Calculations on double perovskite Ba2MnMoO6 in Fm-3m (ion: Cu, by: interstitial, directions: 1) with a learned potential (on structures that it relaxed and DFT didn't) yield a migration barrier for interstitial Cu along the easiest path, by a learned potential of 0.407 eV.

Calculations on cubic Mn2In2O7 in Fd-3m (ion: Cu, by: interstitial, directions: 1) with a learned potential (on structures that it relaxed and DFT didn't) yield a migration barrier for interstitial Cu along the easiest path, by a learned potential of 1.391 eV.

Calculations on rhombohedral In2(CN2)3 in R-3c (ion: Cu, by: interstitial, directions: 1) with a learned potential (on structures that it relaxed and DFT didn't) yield a migration barrier for interstitial Cu along the easiest path, by a learned potential of 1.256 eV.

Calculations on triclinic ScTi9N9 in P-1 (ion: Cu, by: interstitial, directions: 1) with a learned potential (on structures that it relaxed and DFT didn't) yield a migration barrier for interstitial Cu along the easiest path, by a learned potential of 5.45 eV.

Calculations on tephroite (manganese orthosilicate) (ion: Cu, by: interstitial, directions: 1) with a learned potential (on structures that it relaxed and DFT didn't) yield a migration barrier for interstitial Cu along the easiest path, by a learned potential of 0.935 eV.

With a learned potential (on structures that it relaxed and DFT didn't), we obtain for tetragonal ZnAl2GeN4 in I-42m (ion: Cu, by: interstitial, directions: 1) a migration barrier for interstitial Cu along the easiest path, by a learned potential of 1.42 eV.

Calculations on rhombohedral Ti3N in R-3c (ion: Cu, by: interstitial, directions: 1) with a learned potential (on structures that it relaxed and DFT didn't) yield a migration barrier for interstitial Cu along the easiest path, by a learned potential of 1.97 eV.

Calculations on trigonal SnGe3O8 in P3_221 (ion: Cu, by: interstitial, directions: 1) with a learned potential (on structures that it relaxed and DFT didn't) yield a migration barrier for interstitial Cu along the easiest path, by a learned potential of 0.21 eV.

With a learned potential (on structures that it relaxed and DFT didn't), we obtain for FeGa2O4 in Imma (ion: Cu, by: interstitial, directions: 1) a migration barrier for interstitial Cu along the easiest path, by a learned potential of 0.592 eV.

Calculations on trigonal titanium dioxide in P3_221 (ion: Cu, by: interstitial, directions: 1) with a learned potential (on structures that it relaxed and DFT didn't) yield a migration barrier for interstitial Cu along the easiest path, by a learned potential of 0.17 eV.

Calculations on pyrochlore neodymium zirconate (ion: Cu, by: interstitial, directions: 1) with a learned potential (on structures that it relaxed and DFT didn't) yield a migration barrier for interstitial Cu along the easiest path, by a learned potential of 1.256 eV.

With a learned potential (on structures that it relaxed and DFT didn't), we obtain for monoclinic Cd3Se2S in Cc (ion: Cu, by: interstitial, directions: 1) a migration barrier for interstitial Cu along the easiest path, by a learned potential of 0.53 eV.